First-principles data

alpha-Zr5Si4, at a temperature of 300 K by r²SCAN (remark: metallic, and in good metals electrons carry most of the heat; the lattice part leaves out scattering by electrons, so may be too high) → κ_e (Wiedemann–Franz, 300 K) 8.9 W/(m·K), lattice thermal conductivity along the a axis 8.2 W/(m·K), lattice thermal conductivity along [010] 8.2 W/(m·K), κ_lat (c axis) 6.1 W/(m·K)
langasite-type Ba3Zn3(TeO6)(PO4)2, valence-band holes by HSE06 + spin-orbit coupling → thermopower at 900 K for a doping level of 1e+18 cm⁻³ 799 μV K⁻¹, thermopower at 900 K for a doping level of 1e+19 cm⁻³ 600 μV K⁻¹, thermopower at 900 K for a doping level of 1e+20 cm⁻³ 402 μV K⁻¹, thermopower at 900 K for a doping level of 1e+21 cm⁻³ 203 μV K⁻¹
SrZnHf2N4 (Cmcm), valence-band holes by HSE06 + spin-orbit coupling → thermopower at 600 K for a doping level of 1e+18 cm⁻³ 636 μV K⁻¹, thermopower at 600 K for a doping level of 1e+19 cm⁻³ 441 μV K⁻¹, thermopower at 600 K for a doping level of 1e+20 cm⁻³ 270 μV K⁻¹, thermopower at 600 K for a doping level of 1e+21 cm⁻³ 136 μV K⁻¹
Cu2MgSiSe2S2 (Fmm2), holes by HSE06 + spin-orbit coupling → thermopower at 600 K for a doping level of 1e+18 cm⁻³ 673 μV K⁻¹, thermopower at 600 K for a doping level of 1e+19 cm⁻³ 476 μV K⁻¹, thermopower at 600 K for a doping level of 1e+20 cm⁻³ 294 μV K⁻¹, thermopower at 600 K for a doping level of 1e+21 cm⁻³ 154 μV K⁻¹
CsZn2(BO3)Cl2 (R32) by r²SCAN → n (E ⊥ c) 1.555, refractive index n_c (E ∥ c) 1.558
tantalum(IV) oxide (Pbca) by r2SCAN + spin-orbit coupling (remark: The undoped crystal's own electrons and holes change the coefficient by 10 μV/K or more up to 10²¹ per cm³ at 300 K, up to 10²¹ at 600 K and up to 10²¹ at 900 K, and the second set's often at heavier doping and lower temperature too. Those values, of which some even have their sign reversed, hang on the overlap, and on giving electrons and holes the same relaxation time. r2SCAN can close a real gap. HSE06 gives these bands a gap of 0.45 eV) → intrinsic charge-carrier density (n_i, 300 K) 5.3e+19 cm^-3, intrinsic charge-carrier density (n_i, 600 K) 1.6e+20 cm^-3, intrinsic charge-carrier density (n_i, 900 K) 2.9e+20 cm^-3
SrPt4P6 (C2/c) by r²SCAN (remark: without LO-TO splitting) → highest-frequency Γ mode without LO–TO splitting 490 1/cm
CaTa4O8 (Cm) by r²SCAN → E_form -2.97 eV/atom
C-type praseodymium sesquioxide by r²SCAN → isochoric specific heat capacity (298 K) 0.319 kJ/(kg K)
CaGd2O4 (Fd-3m), at a temperature of 600 K by r²SCAN → phonon frequency below which 50% of the heat is carried 43 1/cm, phonon frequency below which 90% of the heat is carried 102 1/cm
AgAlS2 (P3m1) by r²SCAN → static ε_r 25.1
K2PtTe2 (Immm), electrons by HSE06 + spin-orbit coupling → thermopower at 300 K for a doping level of 1e+18 cm⁻³ -575 μV K⁻¹, thermopower at 300 K for a doping level of 1e+19 cm⁻³ -377 μV K⁻¹, thermopower at 300 K for a doping level of 1e+20 cm⁻³ -183 μV K⁻¹, thermopower at 300 K for a doping level of 1e+21 cm⁻³ -34 μV K⁻¹